First-principles data

Calculations on Cs3OBr (space group P63/mmc) with r2SCAN+rVV10 yield an energy of formation of -1.58 eV/atom. Calculations on Pb₂HfTiO₆ (space group R3m) (no spin) with DFT-r2SCAN yield an energy of formation of -2.64 eV/atom. Calculations on Li₂BiSe₃ (space group P-1) with DFT-r2SCAN yield an energy of formation of -0.85 eV/atom. Calculations on ordered Hf₀.₇₅Zr₀.₂₅O₂ (space group I-42m) with r2SCAN+rVV10 yield an energy of formation of -3.81 eV/atom. With r2SCAN+U, we obtain for MgMn2SnO6 (space group R3) an energy of formation of -2.17 eV/atom. Calculations on Ba₄Ge₃O₁₀ (space group Cmce) with r2SCANh yield an energy of formation of -2.52 eV/atom. With DFT-r2SCAN, we obtain for A15 V₃Pd (space group Pm-3n) an energy of formation of -0.16 eV/atom. Calculations on Li₂PdP₂O₇ (space group Imma) with DFT-HSE06 yield an energy of formation of -2.11 eV/atom. Calculations on LiIr₃ (space group P6₃/mmc) (no spin) with DFT-r2SCAN yield an energy of formation of 0.03 eV/atom. Calculations on Mn11Pd21 (space group P4/mmm) with DFT-r2SCAN yield an energy of formation of -0.44 eV/atom. With r2SCAN+U, we obtain for Mg₃NiO₄ (space group Pm-3m) an energy of formation of -2.61 eV/atom. Calculations on GaTh₅Se₄ (space group I4/m) with DFT-r2SCAN yield an energy of formation of -1.52 eV/atom. With DFT-r2SCAN, we obtain for YRu2B2 (space group Fddd) an energy of formation of -0.62 eV/atom. Calculations on Ti₄GeSb₂ (space group I4/mcm) with DFT-r2SCAN yield an energy of formation of -0.61 eV/atom. With DFT-r2SCAN, we obtain for SrMg₂O₃ (space group Cmc2₁) an energy of formation of -2.85 eV/atom. Calculations on Te2O5 (space group P21) with DFT-r2SCAN yield an energy of formation of -1.00 eV/atom. Calculations on Co₈N (space group Fm-3m) with DFT-r2SCAN yield an energy of formation of 0.08 eV/atom. Calculations on FeAlF5 (space group Immm) with r2SCAN+U yield an energy of formation of -3.29 eV/atom. With DFT-r2SCAN, we obtain for Sr₃CdS₄ (space group Pmmm) an energy of formation of -1.98 eV/atom. Calculations on Sc₄CS₃ (space group I4/mmm) with DFT-r2SCAN yield an energy of formation of -1.79 eV/atom. Calculations on SrV₄O₉ (space group P4/n) with r2SCAN+U yield an energy of formation of -2.65 eV/atom. With DFT-r2SCAN, we obtain for Mg2ZnO3 (space group Immm) an energy of formation of -2.50 eV/atom. With r2SCAN+U+rVV10, we obtain for Mn5O8 (space group C2/m) an energy of formation of -1.98 eV/atom. With r2SCAN+rVV10, we obtain for Ag₂InBSe₄ (space group P1) (no spin) an energy of formation of -0.31 eV/atom.